DFT results

r²SCAN predicts that brittle cleavage along a (111) sheet of Bi solutes occupying Si lattice sites in Si (space group Fd-3m) (Γ_Bi = 1.95 nm⁻² (1 per 4 primitive 2D cells), cell charge q = 0, cleaved between atomic planes spaced by 2.36 Å) has a largest atomic magnetic moment (at a rigid opening of 1.4 Å) of 0.18 μB, a largest atomic magnetic moment (at a rigid opening of 2.2 Å) of 0.25 μB and a largest atomic magnetic moment (rigidly separated, far apart) of 0.26 μB. rev-vdW-DF2 predicts that the conversion of Al(CH3CH(CH2)CH3)* + H* to Al* + CH3CH(CH3)CH3* over IrAl(110) (Al/Ir-terminated) (remark: this method puts whole depositions too far uphill) has a reaction energy (each species adsorbed separately) of 0.64 eV. ωB97M-V//ωB97X-D3(BJ) gives the reaction MoHCl2(g) + e⁻ → MoHCl⁺(g, rearranged) + Cl⁻(g) + e⁻ (remark: not checked against measurements) a thermochemical threshold energy at 0 K of 8.40 eV. B2GP-PLYP-D3(BJ)//ωB97X-D3(BJ) predicts that the gas-phase dissociation Mo(CO)2(NH3) → Mo(CO)2 + NH3 (remark: not checked against measurements; a ground state's spin is unsure) has a bond dissociation energy at 0 K of 1.45 eV. r²SCAN gives nitrogen-doped polar orthorhombic HfO2 (space group Pca2_1), N on 6.25% of anion sites, compensating V_O on 3.12% of O sites (mechanically free Hf32O58N4 cell, single-domain switching by way of Pbcm, oxygen traversing the cation layers) (remark: the same calculation in r2SCAN+rVV10 missed its lab check; real films switch at far lower fields) an intrinsic coercive field from the path's steepest slope (forward) of 23.3 MV/cm and an intrinsic coercive field from the path's steepest slope (backward) of 20.8 MV/cm. r²SCAN predicts that an O atom (bonded to 4 In; 3.92 Å from the defect) at an O vacancy holding one H (charge -1; as H on metal; the missing O was bonded to 2 In and 2 Zn; nearest metals Zn at 1.9 Å, In at 2.1 Å, In at 2.1 Å, Zn at 2.5 Å and In at 3.2 Å) in amorphous phase of In-Ga-Zn-O with 5:1:6 cation stoichiometry (remark: such values missed their lab check; a learned potential made the glass; it may ionize in a larger cell; metals trap two of the electrons, and in HSE06 such forms are almost never as stable as charge +1) has a quadrupole coupling C_Q of ¹⁷O of -1.67 MHz and a field-gradient asymmetry η of 0.83. r2SCAN+rVV10 gives a 5-atom tungsten nucleus on clean θ-TaN(0001) (Ta-terminated) (adsorption only, no surface reaction) (remark: this method missed its lab check; a larger cell may hold a lower, longer shape; the slab's magnetism may be an artefact) an energy of the heaped or upright form less the flat-lying form of 1.31 eV. RPBE on r2SCAN+rVV10 geometries predicts that Ca/1H-WS2 free-standing monolayer with a four-S vacancy cluster made of two adjacent empty columns (one Ca atom) (remark: not checked against measurements; assumes that the spin changes freely) has a barrier to pass through the sheet from where it lands of 4.70 eV. r2SCAN+SOC gives Heusler Au2ScAl (r2SCAN lattice parameters and atomic positions) a mean Fermi velocity of 8.05 ×10⁵ m/s. ωB97M-V/SMD//B3LYP-D4 gives the first transition state in the aqueous cleavage of the Si-As bond of Si(OH)3-AsH2 (a cluster model of arsenic-doped silicon) by F⁻ (3 further explicit waters, etchant at 1 mol/L, associative path; at this point: Si-F forms) a Si-As Wiberg bond order (bond to the leaving group) of 0.86, an intrinsic atomic orbital charge on the central Si of 1.61 e, an intrinsic atomic orbital charge on the leaving As of -0.17 e and a Si-F Wiberg bond order (forming bond) of 0.21. r2SCAN with HSE06 band edges gives Ge replacing Ca in fluorite CaF2 (remark: a charge may not be stable; the host's gap may be too narrow) a transition level above valence band (0/-1) of 7.99 eV, a transition level below conduction band (0/-1) of 1.46 eV, a transition level above valence band (-1/-2) of 8.15 eV and a transition level below conduction band (-1/-2) of 1.29 eV. ωB97M-V//ωB97X-D3(BJ) gives gaseous NbBr (name: niobium monobromide) a ground-state spin multiplicity of 5. r²SCAN gives an In atom (neighbours O at 2.10, 2.10, 2.13, 2.18 and 2.21 Å; nearest metal Ga at 2.91 Å; 4.75 Å from the defect) at an O vacancy (charge +1; the missing O was bonded to 2 In and 1 Ga; nearest metals In at 2.0 Å, Ga at 2.0 Å, In at 2.7 Å, Ga at 2.9 Å and Zn at 3.3 Å) in amorphous InGaZnO4 of low density (5.53 g/cm³) (remark: a learned potential made the glass; this form is never the stable one in HSE06) a net s spin on the atom (in its PAW sphere) of 0.003 electrons, a net p spin on the atom (in its PAW sphere) of 0.003 electrons and a net d spin on the atom (in its PAW sphere) of 0.001 electrons. CCSD(T)//PBE0-D3(BJ) predicts that the gas-phase reaction SnH3(OiPr) → SnH2(OiPr) + H has a bond dissociation enthalpy at 298 K of 312.1 kJ/mol. r2SCAN+SOC predicts that CaNi2Ge2 (space group I4/mmm) (r2SCAN lattice parameters and atomic positions) has a ballistic conductance per area (across the (001) plane) of 0.627 ×10¹⁵ S/m², a ballistic conductance per area (across the (100) plane) of 0.794 ×10¹⁵ S/m², a ballistic conductance per area (across the (110) plane) of 0.771 ×10¹⁵ S/m², a ballistic conductance per area (across the (101) plane) of 0.797 ×10¹⁵ S/m² and a ballistic conductance per area (across the (111) plane) of 0.782 ×10¹⁵ S/m². ωB97M-V//ωB97X-D3(BJ) gives gaseous CuO (name: copper monoxide) (remark: not checked against measurements; unsure, as CCSD(T) disagrees; lacks the spin-orbit correction) a vertical electron affinity of 1.27 eV.